Ba4 Cl4 I1 Sb1 in Cm by r²SCAN -> conduction-band effective mass 0.89 mₑ
Al1 Ga1 In3 N8 Sc3 in P2/m by MS-PBEl -> conduction-band effective mass 0.24 mₑ
Cd1 Hg1 Te4 Zn2 in Pm by r²SCAN -> conduction-band effective mass 0.07 mₑ
LaGaOSe2 in Pbcm by HSE06 -> conduction-band effective mass 0.50 mₑ
Cu1 Mg1 P1 in P63mc by LDA (remark: doubtful) -> conduction-band effective mass 0.41 mₑ
Cd2 Hg1 Te6 Zn3 in P3m1 by r²SCAN+SOC -> conduction-band effective mass 0.07 mₑ
Li1 Pt1 Sn1 Y1 in F-43m by r²SCAN (remark: doubtful) -> conduction-band effective mass 1.12 mₑ
MgY2HfO6 in R-3 by r²SCAN -> conduction-band effective mass 0.71 mₑ
As1 Co2 O2 Sb1 in P21 by r²SCAN -> conduction-band effective mass 1.02 mₑ
Ag1 I4 Li3 in I-42m by PBEsol -> conduction-band effective mass 0.31 mₑ
C1 Cl6 Ga4 O1 in R3m by r²SCAN+D3(BJ) -> conduction-band effective mass 1.24 mₑ
F1 Sc1 Se1 in P63/mmc by LDA -> conduction-band effective mass 0.28 mₑ
Ag1 Mn2 Te4 Tl1 in I-42m by HISS -> conduction-band effective mass 0.20 mₑ
Br1 Cl5 Lu1 Na3 in P1 by HSE06 -> conduction-band effective mass 0.40 mₑ
Al1 As3 B1 Ga1 in Imm2 by PBEsol+D3(BJ)-ATM -> conduction-band effective mass 0.32 mₑ
Se1 Te2 Zn3 in Imm2 by HSE06 -> conduction-band effective mass 0.12 mₑ
Ca1 O2 P2 Sc2 Sr1 in Pm by PBEsol -> conduction-band effective mass 1.05 mₑ
Ga1 In3 Sb4 Se4 in Cm by rVV10 -> conduction-band effective mass 0.38 mₑ
N2 Ti1 Zn1 in I-42d by PBEsol -> conduction-band effective mass 0.70 mₑ
In1 N4 Sc1 Y2 in C2/m by TASK -> conduction-band effective mass 0.41 mₑ
Pb5SnTe6 in C2/m by N12 (remark: doubtful) -> conduction-band effective mass 0.13 mₑ
Ge1 I1 K1 O6 in P312 by PBEsol -> conduction-band effective mass 0.62 mₑ
Pb2 S1 Se1 Sn1 Te1 in Amm2 by r²SCAN -> conduction-band effective mass 0.38 mₑ
Ge2 Se8 Si1 Sn1 in P-4 by PBEsol -> conduction-band effective mass 0.78 mₑ